Simulation summary

crystal & space group & system & functional & longest distance from As to its first shell of neighbours [Å] & change in volume [%] \\
\hline
orthorhombic Cu$_3$TaAs$_2$I$_2$ & Cmm2 & under 3 GPa pressure & GGA-PBEsol & 2.471 & -7.675 \\